Compound	Space group	Theory	Result
Sn3Pt2MgBa2	Cm	DFT (r2SCAN)	average interband dielectric loss factor ε″ over the 800–2500 nm band 34
AlVO4 (aluminum orthovanadate)	I-4	DFT (r2SCAN)	r²SCAN bandgap excluding SOC 3.83 eV